Simulation summary

bare α-Al2O3(0001), reaction Al* + ZrCl4(g) → [1 Zr in Al's place, with 1 Cl adsorbed]* + AlCl3(g) at a top Al atom (originally bonded to 3 O), 1.37 nm² cell
functional: RPBE//r²SCAN+rVV10
remark: not checked against measurements
conversion reaction energy: -0.32 eV

bare monoclinic HfO2(-111), reaction Hf* + 2 Al(CH3)3(g) → [2 Al in Hf's place, with 2 CH3 adsorbed]* + Hf(CH3)4(g) at a top Hf atom (originally bonded to 6 O), 1.31 nm² cell
functional: ωB97M-V//r²SCAN+rVV10
remark: not checked against measurements; a state may be metastable
conversion reaction energy: -0.36 eV

bare MgO(100), reaction Mg* + HfCl4(g) → [1 Hf in Mg's place, with 2 Cl adsorbed]* + MgCl2(g) at a top Mg atom (originally bonded to 5 O), 1.41 nm² cell
functional: RPBE//r²SCAN+rVV10
remark: not checked against measurements
conversion reaction energy: -0.30 eV

bare bixbyite In2O3(111), reaction In* + SiF4(g) → [1 Si in In's place, with 1 F adsorbed]* + InF3(g) at a top In atom (originally bonded to 5 O), 1.78 nm² cell
functional: RPBE//r²SCAN+rVV10
remark: not checked against measurements
conversion reaction energy: 2.16 eV

bare (010) surface of β-Ga2O3, reaction Ga* + GeCl4(g) → [1 Ge in Ga's place, with 1 Cl adsorbed]* + GaCl3(g) at a top Ga atom (originally bonded to 3 O), 1.37 nm^2 surface supercell
functional: rev-vdW-DF2//r²SCAN+rVV10
remark: not checked against measurements; the surface is metastable, as it has a lower form
conversion reaction energy: -1.39 eV

(111)-oriented bixbyite Y2O3 with a clean surface, reaction Y* + WCl6(g) → [1 W in Y's place, with 3 Cl adsorbed]* + YCl3(g) at a top Y atom (originally bonded to 5 O), 1.94 nm^2 surface supercell
functional: HSE06-D3(BJ)//r²SCAN+rVV10
remark: not checked against measurements
conversion reaction energy: -7.67 eV

bare wurtzite ZnO(10-10), reaction Zn* + Al(CH3)3(g) → [1 Al in Zn's place, with 1 CH3 adsorbed]* + Zn(CH3)2(g) at a top Zn atom (originally bonded to 3 O), 1.34 nm² cell
functional: HSE06-D3(BJ)//r²SCAN+rVV10
remark: not checked against measurements
conversion reaction energy: -2.76 eV

clean TiO2(110) (rutile), reaction Ti* + MoF6(g) → [1 Mo in Ti's place, with 2 F adsorbed]* + TiF4(g) at a top Ti atom (originally bonded to 5 O), 1.15 nm^2 surface supercell
functional: RPBE//r²SCAN+rVV10
remark: not checked against measurements; sensitive to the slab's thickness
conversion reaction energy: -1.98 eV